{"compound": "diffusion of the interstitial C along the Σ5 (310)[001] symmetric tilt grain boundary in CsCl-type RuAl", "method": "RPBE", "remark": "not checked against measurements", "segregation energy referenced to the identical defect in bulk RuAl (negative values favor segregation) [eV]": -0.81}